First-principles data

* clean m-HfO₂(1̄11), C atom (bonded to 3 H and O) of intact adsorbed MeOH, coverage 0.76 per nm²: r2SCAN on r2SCAN+rVV10 geometries C Bader charge (ground state) 0.47 e, final-state partial charge on C from Bader analysis, including the charge of the core hole -0.60 e, Bader electrons gained by the adsorbate upon core-hole creation (overestimates the charge transfer) 0.16
* OH/H-terminated Si(100)-(2×1) (one of each per dimer, all OH on the same side of the dimer row), C atom (in C5H2F6O2; bonded to 2 C and O) of reacted hexafluoroacetylacetone (enol) (inserted into a surface Si-Si bond), coverage 0.85 per nm²: r2SCAN on r2SCAN+rVV10 geometries (remark: other products may be lower) C Bader charge (ground state) 0.46 e
* Si₀.₅Ge₀.₅(100)(2×1) surface with one hydrogen atom bonded to each end of every dimer, C atom (in C5H11O2; bonded to 3 H and C; one of 3 alike) of reacted tBuCOOH (turned into C5H11O2 (with H from the slab, on Si)), coverage 0.82 per nm²: r2SCAN on r2SCAN+rVV10 geometries (remark: one random arrangement of the alloy; other products may be lower) C Bader charge (ground state) -0.02 e, final-state partial charge on C from Bader analysis, including the charge of the core hole -1.08 e, Bader electrons gained by the adsorbate upon core-hole creation (overestimates the charge transfer) 0.10, spread of initial-state C 1s binding-energy shifts over like sites (maximum minus minimum) 0.20 eV
* OH-terminated m-ZrO₂(1̄11) (4.5 bridging OH nm⁻²), C atom (bonded to 2 C and N) of intact adsorbed aniline, coverage 0.75 per nm²: r2SCAN on r2SCAN+rVV10 geometries (remark: a bond of the surface opens) C Bader charge (ground state) 0.24 e, final-state partial charge on C from Bader analysis, including the charge of the core hole -0.85 e, Bader electrons gained by the adsorbate upon core-hole creation (overestimates the charge transfer) 0.15
* Ru(0001)-(2×2) with 0.25 ML of O in hcp sites, C atom (in CH3Al; bonded to 3 H and Al) of reacted AlHMe2 (split into CH4Al (on O and Ru) and CH3 (on Ru)), coverage 0.99 per nm²: r2SCAN on r2SCAN+rVV10 geometries (remark: other products may be lower) C Bader charge (ground state) -0.71 e
* gaseous pyridine, C atom (bonded to H and 2 C; the higher in binding energy of 2 such), isolated molecule: r2SCAN on r2SCAN+rVV10 geometries C Bader charge (ground state) 0.04 e, final-state partial charge on C from Bader analysis, including the charge of the core hole -1.23 e
* uncovered (111) face of iridium, C atom (in CO; bonded to O, and to Ir of the surface; one of 2 alike) of reacted Mo(CO)6 (split into C4MoO4 (on Ir) and 2 × CO (on Ir)), coverage 0.98 per nm²: r2SCAN on r2SCAN+rVV10 geometries (remark: other products may be lower) C Bader charge (ground state) 1.00 e, final-state partial charge on C from Bader analysis, including the charge of the core hole 0.32 e, Bader electrons gained by the adsorbate upon core-hole creation (overestimates the charge transfer) 1.13, spread of initial-state C 1s binding-energy shifts over like sites (maximum minus minimum) 0.12 eV
* added carbon atom in amorphous Ta₃₆Si₁₄N₅₀, in one cell, at the highest saddle of the easiest endless path, with nearby atoms N 1.37, Ta 2.05, Ta 2.15, Ta 2.43 Å away: r2SCAN (remark: a learned potential made the glass) net Bader charge of the carbon atom -0.78 e, C partial volume (approx.) 16.1 Å³, max. displacement u_max of the host atoms (reached by Ta) 0.42 Å
* bare, unpassivated (110) NiAl, C atom (in C2H3O; bonded to 3 H and C) of reacted acetic acid (split into C2H3O (on Al and Ni) and OH (on Al and Ni)), coverage 1.08 per nm²: r2SCAN on r2SCAN+rVV10 geometries (remark: other products may be lower) C Bader charge (ground state) 0.00 e, final-state partial charge on C from Bader analysis, including the charge of the core hole -1.12 e, Bader electrons gained by the adsorbate upon core-hole creation (overestimates the charge transfer) 0.63
* dried non-crystalline SiO₂ with strained, surface-exposed Si and free OH at an areal density of 1.4 nm⁻², C atom (bonded to 3 H and N; C-N 1.45 Å; one of 3 alike) of intact adsorbed Hf(NEtMe)4, coverage 0.69 per nm²: r2SCAN on r2SCAN+rVV10 geometries (remark: one small patch, and a learned potential made the glass; the surface is metastable, as it has a lower form; at best metastable, as a reacted form is lower) C Bader charge (ground state) 0.37 e, final-state partial charge on C from Bader analysis, including the charge of the core hole -0.76 e, Bader electrons gained by the adsorbate upon core-hole creation (overestimates the charge transfer) 0.11, spread of initial-state C 1s binding-energy shifts over like sites (maximum minus minimum) 0.17 eV
* 4H-SiC, Hᵢ–Cᵢ, 4H polytype, charge -1, on the C site with 4 Si at 1.88 to 1.90 Å, atom: C with 1 C at 1.47 Å and 3 Si at 1.76 to 1.94 Å, bonded to the defect's own C: r2SCAN net Bader charge on C in the ground state -1.98 e, change in C Bader charge relative to the perfect crystal 0.75 e
* gaseous pentacarbonyliron (Fe(CO)5), C atom (bonded to O and Fe; the higher in binding energy of 2 such; one of 2 alike), isolated molecule: r2SCAN on r2SCAN+rVV10 geometries C Bader charge (ground state) 1.01 e, final-state partial charge on C from Bader analysis, including the charge of the core hole 0.46 e
* Mo(110)-(2×1)-O (θ = 1/2, 3-fold hollow sites), C atom (in CH3In; bonded to 3 H and In) of reacted InMe3 (split into CH3In (on Mo) and 2 × CH3 (on Mo)), coverage 0.89 per nm²: r2SCAN on r2SCAN+rVV10 geometries (remark: other products may be lower) C Bader charge (ground state) -0.42 e, final-state partial charge on C from Bader analysis, including the charge of the core hole -1.20 e, Bader electrons gained by the adsorbate upon core-hole creation (overestimates the charge transfer) 0.74
* bare, unpassivated (100) TiN, C atom (bonded to 3 H and C) of intact adsorbed SiMe3(OEt), coverage 0.86 per nm²: r2SCAN on r2SCAN+rVV10 geometries C Bader charge (ground state) 0.02 e
* β-Si3N4(0001) with 6.0 NH2 and 6.0 NH per nm², C atom (in C2H5Zn; bonded to 3 H and C) of the adsorbed product of the step N-H* + ZnEt2 → N-ZnEt* + C2H6, coverage 0.67 per nm²: r2SCAN on r2SCAN+rVV10 geometries (remark: the product may have lower forms) C Bader charge (ground state) 0.02 e, final-state partial charge on C from Bader analysis, including the charge of the core hole -1.07 e, Bader electrons gained by the adsorbate upon core-hole creation (overestimates the charge transfer) 0.13
* Pt in Fm3̄m, #225, Cᵢ center, most stable site, C next to 4 Pt: r2SCAN (remark: run without spin, though r2SCAN would give the crystal moments) C Bader charge -0.21 e, C Bader volume 6.5 Å³
* gaseous (ethyldimethylamine)trihydridoaluminium (AlH3(NEtMe2)), C atom (bonded to 3 H and N; one of 2 alike), isolated molecule: r2SCAN on r2SCAN+rVV10 geometries C Bader charge (ground state) 0.32 e, final-state partial charge on C from Bader analysis, including the charge of the core hole -0.81 e
* uncovered (110) face of tungsten, C atom (in CH3; bonded to 3 H, and to 3 W of the surface) of the adsorbed product of the step AlMe3 → AlMe2* + Me*, coverage 0.88 per nm²: r2SCAN on r2SCAN+rVV10 geometries (remark: the product may have lower forms) C Bader charge (ground state) -0.62 e, final-state partial charge on C from Bader analysis, including the charge of the core hole -1.32 e, Bader electrons gained by the adsorbate upon core-hole creation (overestimates the charge transfer) 0.64
* gaseous tetrahydrofuran (THF), C atom (bonded to 2 H, O and C; one of 2 alike), isolated molecule: r2SCAN on r2SCAN+rVV10 geometries C Bader charge (ground state) 0.46 e, final-state partial charge on C from Bader analysis, including the charge of the core hole -0.57 e
* Ti₂N in P4₂/mnm, #136, Cᵢ center, another low site, C takes a site of N and pushes that atom out, C next to 6 Ti and 1 N, host N displaced off the lattice sites, 0.13 Å from the nearest ideal N site: r2SCAN C Bader charge -2.22 e, C Bader volume 13.7 Å³
* gaseous (tert-butylimido)tris(dimethylamido)tantalum (Ta(NtBu)(NMe2)3), C atom (bonded to 3 H and C; one of 3 alike), isolated molecule: r2SCAN on r2SCAN+rVV10 geometries C Bader charge (ground state) 0.00 e, final-state partial charge on C from Bader analysis, including the charge of the core hole -1.11 e
* Ti₃AlC–monoclinic HfO₂–Ti₃AlC junction with all three layers (001)-oriented, C atom (bonded to 6 Ti at 2.02 to 2.10 Å; 2.9 Å from the defect's centre; 2.0 Å into the electrode from the electrode's outer plane) at interstitial H (4.1 Å into the electrode from the electrode's outer plane) in a stack: r2SCAN (remark: one small model of the interface; the stack's own moments are left out) C Bader charge (ground state) -2.29 e
* uncovered (111) face of rhodium, C atom (bonded to 3 H and Si; C-Si 1.89 Å) of intact adsorbed SiMe4, coverage 1.01 per nm²: r2SCAN on r2SCAN+rVV10 geometries C Bader charge (ground state) -0.72 e, final-state partial charge on C from Bader analysis, including the charge of the core hole -1.44 e, Bader electrons gained by the adsorbate upon core-hole creation (overestimates the charge transfer) 0.36
* clean α-Al₂O₃(0001) surface, C atom (bonded to N and 2 C; C-N 1.36 Å, C-C 1.40 to 1.41 Å) of intact adsorbed benzotriazole, coverage 0.73 per nm²: r2SCAN on r2SCAN+rVV10 geometries C Bader charge (ground state) 0.44 e, final-state partial charge on C from Bader analysis, including the charge of the core hole -0.80 e, Bader electrons gained by the adsorbate upon core-hole creation (overestimates the charge transfer) 0.09